Within r2SCAN, a Zn atom (bonded to 4 O; 3.84 Å from the defect) at an O vacancy (charge 0; the missing O was bonded to 2 Ga and 3 Zn; nearest metals Zn at 1.7 Å, Ga at 1.7 Å, Ga at 2.3 Å, Zn at 2.4 Å and Zn at 2.5 Å) in amorphous InGaZnO₄ with a low mass density of 5.53 g cm⁻³ (remark: not checked against measurements; a learned potential made the glass; with the core hole its sign may differ) is found to have an initial-state Zn 1s binding-energy shift (relative to its element's mean in the defect-free film) of -0.14 eV and an initial-state Zn 1s binding-energy shift (relative to the same atom without the defect) of 0.17 eV.